First-principles data

distorted form of the adsorbate-free c-TaN(100) surface, surface Ta atom (bonded to 5 N, and to C of the adsorbate; 0.6 Å below the adsorbate-free surface's top heavy atom) beside reacted hexafluorobutadiene (split into C4F2 (on N and Ta) and 4 × F (on Ta)), coverage 0.65 per nm² by PBEsol ΔSCF on r2SCAN+rVV10 geometries (remark: its lab check passed, but had no case like this; the thin slab distorts; the surface is metastable, as it has a lower form; the slab is probably too thin, so it may be 0.4 eV off; its calibration, in a metal, may not carry over; other products may be lower) -> Ta 4f7/2 XPS peak position on a Fermi-referenced binding-energy scale calibrated with one measured line 23.75 eV
bare Ta(110), surface Ta atom (bonded to H and 10 Ta, and to Cl of the adsorbate; 0.1 Å above the adsorbate-free surface's top heavy atom) beside reacted HCl (split into Cl (on Ta) and H (on Ta)), coverage 0.81 per nm² by PBEsol ΔSCF on r2SCAN+rVV10 geometries (remark: other products may be lower) -> Ta 4f7/2 XPS peak position on a Fermi-referenced binding-energy scale calibrated with one measured line 22.15 eV, Ta 4f7/2 CLS relative to the substrate component 0.59 eV